First-principles data

Bi3SbSe6, sheet
functional: HSE06
calculated band gap: 1.25 eV

TaReS4 (space group P-6m2)
functional: PBE
remark: doubtful: it includes the strain energy of another functional's geometry
formation energy: -0.72 eV/atom